First-principles data

HSE06//r2SCAN+rVV10 run on surface obtained by adsorbing 5.4 HF per nm² on bare a-Al₂O₃, removal of one surface atom as AlF3(g), 1.11 nm² surface cell (remark: not checked against measurements; a rebuilt layer, which a real surface needn't reach; an upper bound; one patch of a glass that a learned potential made; the slab may be too thin) finished: energy of removal at the most favourable site found, using surface ligands where any are needed = 4.85 eV
RPBE//r2SCAN+rVV10 run on initially unpassivated, dimerized germanium (100) in the buckled p(2×2) structure, after adsorbing 1.6 bromine atoms per nm², removal of one surface atom as GeBr2(g), 1.28 nm² surface cell (remark: not checked against measurements; an upper bound) finished: energy of removal at the most favourable site found, using surface ligands where any are needed = 2.28 eV
rev-vdW-DF2//r2SCAN+rVV10 run on initially bare TiN(100), after adsorbing 11.2 Br per nm², removal of one surface atom as TiBr3(g), 0.71 nm² cell (remark: not checked against measurements; a rebuilt layer, which a real surface needn't reach; an upper bound) finished: energy of removal at the most favourable site found, using surface ligands where any are needed = 1.90 eV
HSE06//r2SCAN+rVV10 run on Si(111), H-capped at every top Si atom, with I in place of 2.6 H per nm², removal of one surface atom as SiI2(g), 1.15 nm² surface cell (remark: not checked against measurements; an upper bound) finished: energy of removal at the most favourable site found, using surface ligands where any are needed = 6.56 eV
r2SCAN+rVV10 run on reconstructed, F-bearing fluorinated monoclinic ZrO₂(-111) after substitution of F for O (0.8 O sites per nm², 2 F per site), removal of one surface atom as ZrF4(g), 1.33 nm² surface cell (remark: not checked against measurements; a rebuilt layer, which a real surface needn't reach; an upper bound) finished: energy of removal at the most favourable site found, using surface ligands where any are needed = 3.01 eV
r2SCAN+rVV10 run on Cu(100) slab, initially bare, with N surface coverage of 7.9 atoms per square nanometre, removal of one surface atom as Cu(g), 1.01 nm² surface cell (remark: not checked against measurements; an upper bound) finished: energy of removal at the most favourable site found, using surface ligands where any are needed = 4.71 eV
HSE06//r2SCAN+rVV10 run on Si0.5Ge0.5(100)-(2×1), with one Cl on each dimer atom, after adsorbing 1.6 O per nm², removal of one surface atom as SiCl(g), 1.23 nm² cell (remark: not checked against measurements; a rebuilt layer, which a real surface needn't reach; an upper bound; one random arrangement of the alloy) finished: energy of removal at the most favourable site found, using surface ligands where any are needed = 6.99 eV
HSE06//r2SCAN+rVV10 run on m-HfO₂(-111), initially bare, θ(HF) = 5.3 nm⁻², removal of one surface atom as H2O(g), 1.31 nm² surface cell (remark: not checked against measurements; a rebuilt layer, which a real surface needn't reach; an upper bound) finished: energy of removal at the most favourable site found, using surface ligands where any are needed = 1.10 eV
r2SCAN+rVV10 run on OH-terminated a-InGaZnO₄ with 3.4 HCl/nm² adsorbed (rearranged structure), removal of one surface atom as H2O(g), 1.16 nm² surface cell (remark: not checked against measurements; a rebuilt layer, which a real surface needn't reach; an upper bound; one patch of a glass that a learned potential made) finished: energy of removal at the most favourable site found, using surface ligands where any are needed = 0.96 eV
RPBE//r2SCAN+rVV10 run on β-Si₃N₄(0001) precovered with 6.0 F nm⁻² and 6.0 NH nm⁻², with a further 4.0 HF nm⁻² adsorbed, removal of one surface atom as SiF4(g), 1.50 nm² surface cell (remark: not checked against measurements; a rebuilt layer, which a real surface needn't reach; an upper bound) finished: energy of removal at the most favourable site found, using surface ligands where any are needed = 1.60 eV
RPBE//r2SCAN+rVV10 run on initially clean RuO₂(110) with 3.4 nm⁻² of O replaced, each by 2 Cl, removal of one surface atom as RuCl(g), 1.18 nm² surface cell (remark: not checked against measurements; an upper bound; its electronic state is in doubt) finished: energy of removal at the most favourable site found, using surface ligands where any are needed = 5.26 eV
rev-vdW-DF2//r2SCAN+rVV10 run on HF-adsorbed rutile TiO₂(110) (surface density 2.6 HF nm⁻², no preadsorbed species), removal of one surface atom as H2O(g), 1.15 nm² surface cell (remark: not checked against measurements; a rebuilt layer, which a real surface needn't reach; an upper bound; sensitive to the slab's thickness) finished: energy of removal at the most favourable site found, using surface ligands where any are needed = 1.08 eV
RPBE//r2SCAN+rVV10 run on initially bare Ni(100), after adsorbing 12.5 H per nm², removal of one surface atom as Ni(g), 0.96 nm² cell (remark: not checked against measurements; an upper bound; its electronic state is in doubt) finished: energy of removal at the most favourable site found, using surface ligands where any are needed = 4.68 eV
r2SCAN+rVV10 run on initially bare NiSi(010), in the setting Pnma, whose b is the shortest axis, after adsorbing 10.6 Cl per nm², removal of one surface atom as Ni(g), 1.13 nm² cell (remark: not checked against measurements; a rebuilt layer, which a real surface needn't reach; an upper bound; the starting surface has a lower form) finished: energy of removal at the most favourable site found, using surface ligands where any are needed = 5.59 eV
RPBE//r2SCAN+rVV10 run on initially bare Al(110), after adsorbing 6.7 O per nm², removal of one surface atom as AlO(g), 0.90 nm² cell (remark: not checked against measurements; a rebuilt layer, which a real surface needn't reach; an upper bound) finished: energy of removal at the most favourable site found, using surface ligands where any are needed = 5.64 eV
RPBE//r2SCAN+rVV10 run on rearranged bare (010)-oriented beta-Ga₂O₃ surface after adsorbing 10.2 × 10¹⁴ H atoms/cm², removal of one surface atom as H2O(g), 1.37 nm² surface cell (remark: not checked against measurements; a rebuilt layer, which a real surface needn't reach; an upper bound) finished: energy of removal at the most favourable site found, using surface ligands where any are needed = 0.93 eV